Simulation summary

## cubic SrTiO3 (Pm-3m)
PBE results
remark: doubtful
direction-averaged hole mass mh (harmonic mean): 1.121 m_e